Simulation summary

Within LAK on r²SCAN geometries, an O atom (neighbours Ga at 1.80 Å (which has 4 O), Ga at 1.89 Å (3 O), Zn at 1.95 Å (4 O); 2.62 Å from the defect) at an O vacancy (charge +1; the missing O was bonded to 3 Ga; nearest metals Ga at 1.7 Å, Ga at 2.4 Å, Zn at 3.3 Å, Zn at 3.4 Å and Ga at 3.5 Å) in amorphous Ga-Zn oxide (Ga:Zn = 2:1) (remark: not checked against measurements; a learned potential made the glass; this form is never the stable one in HSE06) is found to have an isotropic ¹⁷O hyperfine constant a$_{iso}$ of -64.4 MHz, a ¹⁷O hyperfine coupling A$_{xx}$ (smallest-magnitude principal value) of -50.9 MHz, a ¹⁷O HFC tensor principal value of intermediate magnitude of -51.6 MHz and a principal ¹⁷O hyperfine coupling constant of largest magnitude of -90.6 MHz.

P on Ga's site in zinc-blende GaAs [F-43m] (charge +1, spin 1/2, about C3v symmetry, nucleus: As with 4 Ga at 2.45 to 2.47 Å, 4.0 Å from the atom with the most spin, mean of 3 alike) was studied in PBEsol on HSE06 geometries, where its ⁷⁵As nuclear quadrupole coupling constant equals 15.1 MHz and its site spin magnetisation (Voronoi-cell integration) equals 0.007 electrons.

gaseous CoOF⁺ (quartet, cation of: fluorooxocobalt) was studied in ωB97M-V//ωB97X-D3(BJ) (remark: a ground state's spin is unsure; spin-contaminated), where its quartet-to-sextet electronic energy change equals -0.01 eV.

Within PBE0-D3(BJ), the gas-phase reaction SiH3(OSiMe3) → SiH2 + SiMe3(OH) (remark: not checked against measurements; the saddle lies below the separated products) is found to have an enthalpy of activation at 298 K (one step) of 319.0 kJ/mol and a single-step entropy of activation, ΔS‡, at 298 K and 1 bar of -2 J/(mol K).

rock salt AlN with Er on 33.3% of the cation sites (stress-free, one quasi-random Al32Er16N48 cell) was studied in r²SCAN+rVV10, where its average AIM (Bader) charge of Al equals 2.50 e, its average AIM (Bader) charge of Er equals 1.92 e and its average AIM (Bader) charge of N equals -2.30 e.

Within RPBE, an O vacancy near the interface of HfO2/SiO2 on Si(001) (1.1 Å into the amorphous HfO2 from interface 2, the first interface of SiO2 with HfO2, total charge 0, reaction: the O vacancy + H2 → 2 H on its cations) (remark: one path at one site in one model; the start was held apart, and is no minimum; the H2 is bound to the site; not checked against measurements) is found to have an energy of the final state relative to the initial state of -2.31 eV.

Within r²SCAN+rVV10, the reaction [C4H9S]* + AlMe2(OiPr) → Me* + [C4H9S]AlMe(OiPr) (AlMe2(OiPr) = isopropoxodimethylaluminium) at a full inhibitor layer of butanethiol (bound by BuSH → C4H9S* + ½ H2; 5.7 per nm²) on bare Ru(0001) (1.57 nm² cell) (remark: not checked against measurements; from a constrained structure, not a true saddle) is found to have a ΔE‡ relative to the separated reactants of 1.67 eV and an E$_{a}$ from the adsorbed state of 2.13 eV.

Within r²SCAN, the midpoint of the 1/6[11-2](111) slip path in a random fcc Cu$_{0.25}$Pd$_{0.75}$ alloy (without segregation) (remark: rough) is found to have a normal displacement across the fault (positive for expansion) of 0.06 angstrom.

Within HSE06+rVV10 on r²SCAN+rVV10 geometries, one Cr atom on freestanding graphene with a single C vacancy surrounded by 3 substitutional N atoms in place of its rim atoms (remark: the same calculation in r2SCAN+rVV10 missed its lab check) is found to have an E$_{sheet}$ + E$_{free}$ atom − E$_{sheet}$+atom at the most stable site of 3.72 eV and a lowest-energy-site energy with respect to an adatom on the pristine monolayer of -3.46 eV.

Migration of the O$_\text{N}$–V$_\text{N}$ pair in β-trisilicon tetranitride [P6$_{3}$/m] (path: the lowest for long-range travel along one line, charge +2) was studied in DD-r²SCAN (remark: a rival form or path lies close; the pair may not be bound; not checked against measurements), where its minimum eigenvalue of ΔP$_{ij}$ = P$_{ij}$(saddle) − ⟨P$_{ij}$(ground state)⟩, averaged over orientations, P being the elastic dipole tensor (positive for expansion) equals -9.0 eV, its intermediate principal value of the saddle-point elastic dipole tensor relative to the orientation-averaged ground state (positive = expansive) equals 4.1 eV and its largest principal value of the saddle-point elastic dipole tensor relative to the orientationally averaged ground-state dipole tensor (positive for lattice expansion) equals 18.3 eV.

Within scalar-relativistic MP2, the beryllium–mercury neutral-atom pair in isolation (lowest electronic state found, relative to the separate atoms) (remark: not checked against measurements) is found to have a pair potential V(r) at r = 1.1 Å of 31.77 eV, a pair potential V(r) at r = 1.2 Å of 21.34 eV, a pair potential V(r) at r = 1.3 Å of 14.54 eV, a pair potential V(r) at r = 1.4 Å of 9.953 eV, a pair potential V(r) at r = 1.5 Å of 6.803 eV and a pair potential V(r) at r = 1.6 Å of 4.634 eV.

Within PBE0-D3(BJ)//ωB97X-D3(BJ), the gas-phase dissociation BCl2(NMe3) → BCl(NMe3) + Cl (remark: not checked against measurements) is found to have an energy required to break the bond at T = 0 K of 4.61 eV.

The reaction O-H* + O-BCl2* → (O)2BCl* + HCl (later ligand exchange; following O-H* + BCl3 → O-BCl2* + HCl; the grafted B is bonded to one O of the surface) on α-cristobalite SiO2(101) with 4.9 single silanols per nm² (1.63 nm² cell) was studied in r²SCAN+rVV10 (remark: not checked against measurements), where its reaction energy ΔE$_{r}$ to the isolated products equals 0.52 eV, its reaction energy to the adsorbed products, before desorption equals 0.12 eV and its E$_{des}$ (product) equals 0.40 eV.

the gas-phase reaction Co(dmp)3 → Co(dmp)2 + dmp (dmp: 3-dimethylaminopropyl) was studied in r²SCAN-D4//PBE0-D3(BJ) (remark: not checked against measurements; a ground state's spin is unsure), where its DH_298 (bond dissociation enthalpy) equals 127.7 kJ/mol.

Within CCSD(T)//ωB97X-D3(BJ), CBr$_{2}$I⁻ formation by electron attachment to gas-phase CClBr$_{2}$I with loss of a neutral chlorine atom (remark: not checked against measurements) is found to have a thermodynamic threshold energy at 0 K of 0.43 eV.

Within a collision-limit estimate on PBE0-D3(BJ), the gas-phase reaction V(SiH3)Cl3 → VCl3 + SiH3 (remark: not checked against measurements) is found to have a log₁₀ of the upper-bound high-pressure-limit rate coefficient in s⁻¹ at 200 °C of 3.3, a log₁₀ of the upper-bound high-pressure-limit rate coefficient in s⁻¹ at 300 °C of 5.8 and a log₁₀ of the upper-bound high-pressure-limit rate coefficient in s⁻¹ at 400 °C of 7.6.